DFT results

With r2SCAN, we obtain for LaPd4Zn2Al in R-3m a lightness (L*) of 81, an a* coordinate in CIELAB color space of 6, a b* coordinate in CIELAB colour space of 10 and a CIELAB chroma C* of 12.
With r2SCAN, we obtain for ScNi2Ir in P4/mmm a lightness (L*) of 82, an a* coordinate in CIELAB color space of -3, a b* coordinate in CIELAB colour space of 1 and a CIELAB chroma C* of 3.
With r2SCAN, we obtain for Ba4Pd2O in I4/mmm a lightness (L*) of 70, an a* coordinate in CIELAB color space of -4, a b* coordinate in CIELAB colour space of 3 and a CIELAB chroma C* of 5.
With r2SCAN, we obtain for Sm2CoGa8 in P4/mmm a lightness (L*) of 83, an a* coordinate in CIELAB color space of 2, a b* coordinate in CIELAB colour space of 2 and a CIELAB chroma C* of 3.
Calculations on DyZn3 in Pnma with r2SCAN yield a lightness (L*) of 79, an a* coordinate in CIELAB color space of 1, a b* coordinate in CIELAB colour space of 0.00 and a CIELAB chroma C* of 1.
With r2SCAN, we obtain for Ti2Ni4Cu3 in P-3m1 a lightness (L*) of 81, an a* coordinate in CIELAB color space of -2, a b* coordinate in CIELAB colour space of 3 and a CIELAB chroma C* of 4.
Calculations on Sc4NiIr2Zn in R-3m with r2SCAN yield a lightness (L*) of 68, an a* coordinate in CIELAB color space of 5, a b* coordinate in CIELAB colour space of 7 and a CIELAB chroma C* of 8.
With r2SCAN, we obtain for Nb5Mo4Co in P4/mmm a lightness (L*) of 80, an a* coordinate in CIELAB color space of 2, a b* coordinate in CIELAB colour space of 1 and a CIELAB chroma C* of 2.
Calculations on Ca2MgCu in Cmcm with r2SCAN yield a lightness (L*) of 85, an a* coordinate in CIELAB color space of -2, a b* coordinate in CIELAB colour space of 5 and a CIELAB chroma C* of 5.
With r2SCAN+rVV10, we obtain for Sr2SnSb4 in P-4m2 a lightness (L*) of 64, an a* coordinate in CIELAB color space of 8, a b* coordinate in CIELAB colour space of -13 and a CIELAB chroma C* of 15.
Calculations on Y4NiCu3 in Pm with r2SCAN yield a lightness (L*) of 79, an a* coordinate in CIELAB color space of 1, a b* coordinate in CIELAB colour space of 5 and a CIELAB chroma C* of 5.
With r2SCAN+rVV10, we obtain for Sb3Te in Cmcm a lightness (L*) of 93, an a* coordinate in CIELAB color space of 1, a b* coordinate in CIELAB colour space of -1 and a CIELAB chroma C* of 2.
With r2SCAN+rVV10, we obtain for Y8BTe4S3 in R-3m a lightness (L*) of 61, an a* coordinate in CIELAB color space of 9, a b* coordinate in CIELAB colour space of 5 and a CIELAB chroma C* of 10.
Calculations on FeNi5Al4 in P4/mmm with r2SCAN yield a lightness (L*) of 71, an a* coordinate in CIELAB color space of 3, a b* coordinate in CIELAB colour space of -4 and a CIELAB chroma C* of 5.
With r2SCAN, we obtain for YNiCuSn2 in I-4m2 a lightness (L*) of 73, an a* coordinate in CIELAB color space of -2, a b* coordinate in CIELAB colour space of -1 and a CIELAB chroma C* of 3.
Calculations on Sc6FeIn2 in P-62m with r2SCAN yield a lightness (L*) of 71, an a* coordinate in CIELAB color space of 3, a b* coordinate in CIELAB colour space of -2 and a CIELAB chroma C* of 4.